First-principles data

the aqueous cleavage of the Ge-O bond of Ge(OH)2F-OSiH3 (a cluster model of SiGe's oxide) by HCl, 3 further explicit waters, etchant at 1 mol/L, its parts already together, associative path by PBE0-D3(BJ)/SMD//B3LYP-D4 (remark: this method missed its lab check; the change with temperature is unreliable) -> log10 of the per-bond transition state theory rate in s⁻¹ at 80 °C with 1 M preformed etchant complex 6.7
bare ruthenium(0001) versus amorphous HfO$_2$, OH coverage 6.7 nm⁻², initial uptake of tetrakis(dimethylamido)hafnium after the inhibitor 3-hexyne (100 Pa; a layer with a one-molecule gap in each cell wherever it stays), precursor supplied at 10 Pa by transition-state theory on r2SCAN+rVV10 (no better than guessing on published processes) (remark: this method missed its lab check on sticking probabilities; first steps on ideal surfaces, not a film's selectivity; one patch of a glass that a learned potential made; this approach missed its lab check on selectivity; uptake on Ru(0001) is rough) -> log10 of the ratio of the uptake rate on Ru(0001) to that on HfO$_2$ at 150 °C -12.0, log10 of the ratio of the uptake rate on Ru(0001) to that on HfO$_2$ at 250 °C -11.8, log10 of the ratio of the uptake rate on Ru(0001) to that on HfO$_2$ at 350 °C -11.5
non-crystalline InGaZnO$_4$ with 6.9 surface OH groups per square nanometer, reaction O-H* + HfCl4 → O-HfCl3* + HCl, 1.16 nm² slab cell, gas phase at 10 Pa by transition-state theory on optB88-vdW//r2SCAN+rVV10 (remark: r2SCAN+rVV10 missed its lab check on sticking probabilities; includes a rearrangement of the surface; one patch of a glass that a learned potential made; the adsorbed molecule has a nearly broken bond; the slab has a lower form) -> log₁₀ of the net reaction rate per surface site (s⁻¹) at 150 °C, side reactions ignored -3.2, log₁₀ of the net reaction rate per surface site (s⁻¹) at 250 °C, side reactions ignored 0.0, log₁₀ of the net reaction rate per surface site (s⁻¹) at 350 °C, side reactions ignored 2.1, log₁₀ of the net reaction rate per surface site (s⁻¹) at 450 °C, side reactions ignored 3.5
β-Si$_3$N$_4$(0001) termination carrying 6.0 NH$_2$ + 6.0 NH per nm², C atom (in C6O6W; bonded to O and W; one of 5 alike) of reacted W(CO)6 (turned into C6H2NO6W (with NH2 from the slab, on Si)), areal coverage of 0.67 per square nanometer by r2SCAN ΔSCF on r2SCAN+rVV10 geometries (remark: its lab check passed, but had no case like this; other products may be lower) -> BE(C 1s) relative to E$_{vac}$ of the surface prior to adsorption (single-line experimental calibration) 290.78 eV
Heusler LiAg$_2$In by TASK (remark: not checked against measurements) -> ρ₀ × λ, isotropic constant electron mean free path 9.57 ×10⁻¹⁶ Ω m²
4-layer stack of InSe in AbbA BaaB AbbA BaaB stacking, stacking listed bottom to top, anions in uppercase by rev-vdW-DF2 (remark: not checked against measurements) -> valence band edge referenced to the upper vacuum level -5.664 eV, energy of the conduction band bottom with the top-side vacuum level set to zero -5.031 eV
appearance of O⁺ from gaseous VOF$_3$ under electron impact (co-products: VF$_3$ + 2 e⁻) by ωB97M-V//ωB97X-D3(BJ) (remark: not checked against measurements; unsure, as CCSD(T) disagrees) -> E$_{th}$ (thermochemical, 0 K) 18.97 eV
methylated amorphous SiO2 (a model of SiOCH), with 2.8 Si-CH3 and 1.4 OH per nm², tetrakis(dimethylamido)zirconium adsorbed, 1.45 nm² cell by r2SCAN+rVV10 (remark: one patch of a glass that a learned potential made; the slab may have a lower form) -> change in the cell's dipole moment on adsorption (positive if its positive end points outward) 0.38 e Å, shift in the adsorption energy due to zero-point vibrations 0.17 eV, harmonic-limit adsorption entropy at 250 °C, 1 bar -274 J/(mol K)